compound	space group	case	functional	remark	result
V₂CuS₄	Imm2, No. 44	at a pressure of 10 GPa	OFR2	-	DOS within ~0.2 eV of E_F 0.599 states/eV per atom
ilmenite-type ZnGeO3	R-3	-1.2% biaxial strain in the (0001) plane	PET-OMat-S (machine-learned potential)	-	atomic volume 10.2 Å³/atom
Ag2CaCl4	C2/m	-	r2SCAN meta-GGA	doubtful	hole effective mass m_h* harmonically averaged over directions 1.346 m0
ordered Hf₀.₂₅Zr₀.₇₅O₂	I4̄2m, No. 121	-	r2SCAN meta-GGA	-	aggregate shear-wave velocity V_S 3.119 km/s; Debye characteristic temperature from elastic data 465.7 K
SrAg₂Y	Fm3̄m, No. 225	-	WC	-	DOS within ~0.2 eV of E_F 0.745 states/eV per atom; average band velocity magnitude at E_F 5.263 10⁵ m/s
sodium azide (NaN₃)	I4/mcm, No. 140	-	HSE06 hybrid DFT	-	calculated E_g (direct) 4.992 eV; hole effective mass m_h* harmonically averaged over directions 1.407 m0
silicon(IV) selenide (SiSe₂)	Ibam, No. 72	at a pressure of 8 GPa	HSE06+D3	-	first-shell Se bond distance (max.) 2.246 angstrom; volume strain ε_V -28.31 %
TaNiCo4	F-43m	-	MACE-MPA-0 (machine-learned potential)	-	incompressibility 253 GPa
EuCu₂Sn₂	C2/m, No. 12	-	MACE-MPA-0 (machine-learned potential)	-	atomic volume 22.1 Å³/atom
SrCdBiF	P4/nmm	-	vdW-DF2	-	calculated bandgap energy 0.33 eV
PNO	I212121	-1% biaxial strain in the (010) plane	GGA-PBEsol	-	atomic volume 12.4 Å³/atom
Ag₂InSnSb₂	R3m, No. 160	-1.5% uniaxial deformation along [0001]	r2SCAN meta-GGA	without LO-TO splitting	highest phonon wavenumber at q = 0 (without LO–TO splitting) 139 1/cm
Ba3SrNb2O9	P-3m1	-4.5% biaxial strain in the (10-10) plane	r2SCAN+D3(BJ)+SOC	-	E_strain 38.30 meV per atom; mean in-plane stress (negative in compression) -9.215 GPa
Cu2GaAlS2Se2	C2	-	MACE-MPA-0 (machine-learned potential)	without LO-TO splitting	highest phonon wavenumber at q = 0 (without LO–TO splitting) 383 1/cm
RbCsHgTe	F4̄3m, No. 216	-	AM05	doubtful	CBM effective mass 0.32 m0
Ag2Al2SeS3	C2	-	r2SCAN+D4	-	calculated bandgap energy 2.27 eV